Computed values

Ba3SrS4 in P4/mmm, (111) surface, ending in half a plane of BaS over BaS and SrS / r2SCAN+rVV10 / surface energy: 0.58 J/m2
YbPd in Pm-3m, no. 221, (110) surface plane, terminated by YbPd over YbPd / DFT (r2SCAN) / surface energy: 0.96 J/m2